Calculated properties

Calculations on an intermediate of the gas-phase reaction Hf(CH3O)(MeCp)2(CH3) + cyclo[NHSiH2NHSiH2] → Hf(NHSiH2NHSiH2OCH3)(MeCp)2(CH3) (singlet, with both the old and the new bonds; second reactant: a molecular model of a silazane ring of two Si; surface modeled: silicon nitride) with ωB97X-D3(BJ) yield a Si-O distance (bond that the reaction forms) of 1.74 Å and a Si-O Mayer bond order (bond that the reaction forms) of 0.77.
Calculations on the transition state in the aqueous cleavage of the Si-O bond of Si(CH3)3-OSi(OH)3 (a cluster model of a silylated oxide or low-k film) by H3PO4 (3 further explicit waters, etchant at 1 mol/L, direct path with no adduct; at this point: Si-O forms, Si-O breaks and H transfer) with B3LYP-D4/C-PCM yield a Si-O distance (bond to the leaving group) of 1.980 Å, a magnitude of the imaginary frequency of 573 cm-1, a Si-O distance (forming bond) of 2.003 Å and an angle between the forming bond and the bond to the leaving group of 173 degrees.
Calculations on the first transition state in the aqueous cleavage of the Si-O bond of Si(OH)2F-OSiH3 (a cluster model of SiO2) by OH⁻ (no further explicit waters, etchant at 1 mol/L, associative path; at this point: Si-O forms and H transfer) with B3LYP-D4/C-PCM yield a Si-O distance (bond to the leaving group) of 1.630 Å, a magnitude of the imaginary frequency of 165 cm-1, a Si-O distance (forming bond) of 2.482 Å and an angle between the forming bond and the bond to the leaving group of 90 degrees.
With B3LYP-D4/C-PCM, we obtain for the first TS in the Si-O bond-breaking reaction of H2F3⁻(aq) with the SiO2 model cluster Si(OSiH3)2F-OSiH3 (3 further explicit waters, etchant at 1 mol/L, associative path; at this point: Si-F forms and H transfer) a Si-O distance (bond to the leaving group) of 1.634 Å, a magnitude of the imaginary frequency of 150 cm-1, a Si-F distance (forming bond) of 2.248 Å and an angle between the forming bond and the bond to the leaving group of 83 degrees.
With B3LYP-D4/C-PCM, we obtain for the first transition state in the aqueous cleavage of the Si-O bond of Si(OH)F2-OSiH3 (a cluster model of SiO2) by water (helped by H2PO4⁻) (3 further explicit waters, etchant at 1 mol/L, associative path; at this point: Si-O forms) a Si-O distance (bond to the leaving group) of 1.621 Å, a magnitude of the imaginary frequency of 164 cm-1, a Si-O distance (forming bond) of 2.244 Å and an angle between the forming bond and the bond to the leaving group of 83 degrees.
With B3LYP-D4/C-PCM, we obtain for the first transition state in the aqueous cleavage of the Si-O bond of Si(OSiH3)(OH)2-OH (a cluster model of SiO2) by HF with H3O⁺ (3 further explicit waters, etchant at 1 mol/L, its parts already together, associative path; at this point: Si-F forms and 3 H transfers) a Si-O distance (bond to the leaving group) of 1.702 Å, a magnitude of the imaginary frequency of 184 cm-1, a Si-F distance (forming bond) of 2.209 Å and an angle between the forming bond and the bond to the leaving group of 174 degrees.
With B3LYP-D4/C-PCM, we obtain for the second intermediate in the aqueous cleavage of the Si-O bond of Si(OH)F2-OSiH3 (a cluster model of SiO2) by H2O2 (keeping its O-O bond) (3 further explicit waters, etchant at 1 mol/L, associative path; at this point: adduct) a Si-O distance (bond to the leaving group) of 1.867 Å.
Calculations on the first transition state in the aqueous cleavage of the Si-O bond of Si(CH3)(OH)2-OSiH3 (a cluster model of a low-k organosilicate) by F⁻ (3 further explicit waters, etchant at 1 mol/L, associative path; at this point: Si-F forms) with B3LYP-D4/C-PCM yield a Si-O distance (bond to the leaving group) of 1.706 Å, a magnitude of the imaginary frequency of 148 cm-1, a Si-F distance (forming bond) of 2.289 Å and an angle between the forming bond and the bond to the leaving group of 172 degrees.
With B3LYP-D4/C-PCM, we obtain for the first transition state in the aqueous cleavage of the Si-O bond of Si(CH3)(OH)2-OSi(OH)3 (a cluster model of a low-k organosilicate) by H3PO4 (3 further explicit waters, etchant at 1 mol/L, associative path; at this point: Si-O forms) a Si-O distance (bond to the leaving group) of 1.672 Å, a magnitude of the imaginary frequency of 105 cm-1, a Si-O distance (forming bond) of 2.236 Å and an angle between the forming bond and the bond to the leaving group of 82 degrees.
With B3LYP-D4/C-PCM, we obtain for the fourth transition state in the aqueous cleavage of the Si-O bond of Si(OH)F2-OSiH3 (a cluster model of SiO2) by HF2⁻ (4 further explicit waters, etchant at 1 mol/L, associative path; at this point: Si-O breaks) a Si-O distance (bond to the leaving group) of 2.798 Å and a magnitude of the imaginary frequency of 66 cm-1.
Calculations on an intermediate of the gas-phase reaction Si(OCH3)3(CH2CH2CH3) + Si(NH2)4 → Si(NH2)(OCH3)2(CH2CH2CH3) + Si(NH2)3(OCH3) (singlet, with both the old and the new bonds; second reactant: a molecular model of an amino group; surface modeled: silicon nitride) with ωB97X-D3(BJ) yield a Si-O distance (bond that the reaction breaks) of 1.88 Å, a Si-O Mayer bond order (bond that the reaction breaks) of 0.65, a Si-N distance (bond that the reaction breaks) of 1.87 Å, a Si-N Mayer bond order (bond that the reaction breaks) of 0.76, a Si-N distance (bond that the reaction forms) of 1.87 Å and a Si-N Mayer bond order (bond that the reaction forms) of 0.83.
Calculations on TS2 (Si–O bond cleavage, SiO2 model cluster Si(OH)3-OSi(OH)F2, aqueous F⁻ etchant) (3 further explicit waters, etchant at 1 mol/L, associative path; at this point: Si-O breaks) with B3LYP-D4/C-PCM yield a Si-O distance (bond to the leaving group) of 2.309 Å and a magnitude of the imaginary frequency of 128 cm-1.
With B3LYP-D4/C-PCM, we obtain for the second transition state in the aqueous cleavage of the Si-O bond of Si(OH)2F-OH by H3PO4 (3 further explicit waters, etchant at 1 mol/L, associative path; at this point: H transfer) a Si-O distance (bond to the leaving group) of 1.702 Å and a magnitude of the imaginary frequency of 831 cm-1.
With B3LYP-D4/C-PCM, we obtain for the second intermediate in the aqueous cleavage of the Si-O bond of SiF3-OSiF3 (a cluster model of SiO2) by water (3 further explicit waters, in pure water, associative path; at this point: adduct) a Si-O distance (bond to the leaving group) of 1.681 Å.
Calculations on the second transition state in the aqueous cleavage of the Si-O bond of Si(OH)2F-OSiH3 (a cluster model of SiO2) by HF with HCl (3 further explicit waters, etchant at 1 mol/L, its parts already together, associative path; at this point: H transfer) with B3LYP-D4/C-PCM yield a Si-O distance (bond to the leaving group) of 1.812 Å and a magnitude of the imaginary frequency of 496 cm-1.
Calculations on the gas-phase reaction Si(OCH3)3(CH2CH2CH3) + Si(O)(OSiH3)2 → Si(OCH3)(OSiH3)2(OSi(OCH3)2(CH2CH2CH3)) (second reactant: a molecular model of a silanone, which is an Si=O; surface modeled: silica) with ωB97X-D3(BJ) yield a Si-O distance (broken bond, in the product) of 3.73 Å, a Si-O Mayer bond order (broken bond, in the product) of 0.00, a Si-O distance (new bond in the product) of 1.63 Å, a Hirshfeld charge on the less positive Si at the reaction site in the product of 0.53 e and a Hirshfeld charge on the more positive Si at the reaction site in the product of 0.60 e.
With B3LYP-D4/C-PCM, we obtain for the second transition state in the aqueous cleavage of the Si-O bond of SiH3-OSiH3 (a cluster model of hydrogen silsesquioxane) by acid hydrolysis with H3O⁺ (3 further explicit waters, etchant at 1 mol/L, associative path; at this point: H transfer) a Si-O distance (bond to the leaving group) of 1.848 Å and a magnitude of the imaginary frequency of 494 cm-1.
Calculations on the third transition state in the aqueous cleavage of the Si-O bond of Si(OH)3-OH by HF with HCl (3 further explicit waters, etchant at 1 mol/L, its parts already together, associative path; at this point: Si-O breaks) with B3LYP-D4/C-PCM yield a Si-O distance (bond to the leaving group) of 2.220 Å and a magnitude of the imaginary frequency of 133 cm-1.
Calculations on the intermediate in the aqueous cleavage of the Si-O bond of Si(OH)2-O in the ring Si(OH)2O(SiH2O)4 (a cluster model of SiO2) by F⁻ (3 further explicit waters, etchant at 1 mol/L, associative path; at this point: adduct) with B3LYP-D4/C-PCM yield a Si-O distance (bond to the leaving group) of 1.745 Å, a Si-F distance (new bond) of 1.769 Å and an angle between the new bond and the bond to the leaving group of 179 degrees.
Calculations on the third intermediate in the aqueous cleavage of the Si-O bond of Si(OH)3-OB(OH)3⁻ (a cluster model of borosilicate glass) by HF with H3O⁺ (3 further explicit waters, etchant at 1 mol/L, its parts already together, associative path; at this point: adduct) with B3LYP-D4/C-PCM yield a Si-O distance (bond to the leaving group) of 1.860 Å, a Si-F distance (new bond) of 1.685 Å and an angle between the new bond and the bond to the leaving group of 175 degrees.
With B3LYP-D4/C-PCM, we obtain for the third transition state in the aqueous cleavage of the Si-O bond of Si(OH)2F-OSiH3 (a cluster model of SiO2) by HF with acetic acid (3 further explicit waters, etchant at 1 mol/L, its parts already together, associative path; at this point: Si-O breaks) a Si-O distance (bond to the leaving group) of 2.217 Å and a magnitude of the imaginary frequency of 132 cm-1.
With B3LYP-D4/C-PCM, we obtain for the third transition state in the aqueous cleavage of the Si-O bond of Si(OH)F2-OSiH3 (a cluster model of SiO2) by F⁻ with NH4⁺ (3 further explicit waters, etchant at 1 mol/L, its parts already together, associative path; at this point: 3 H transfers) a Si-O distance (bond to the leaving group) of 1.807 Å and a magnitude of the imaginary frequency of 512 cm-1.
Calculations on the second transition state in the aqueous cleavage of the Si-O bond of Si(CH3)3-OSi(OH)3 (a cluster model of a silylated oxide or low-k film) by H2O2 (keeping its O-O bond) (3 further explicit waters, etchant at 1 mol/L, associative path; at this point: Si-O breaks and 2 H transfers) with B3LYP-D4/C-PCM yield a Si-O distance (bond to the leaving group) of 1.943 Å and a magnitude of the imaginary frequency of 529 cm-1.
With B3LYP-D4/C-PCM, we obtain for the second transition state in the aqueous cleavage of the Si-O bond of Si(OH)3-OSiH3 (a cluster model of SiO2) by HF with H3PO4 (3 further explicit waters, etchant at 1 mol/L, its parts already together, associative path; at this point: H transfer) a Si-O distance (bond to the leaving group) of 1.830 Å and a magnitude of the imaginary frequency of 594 cm-1.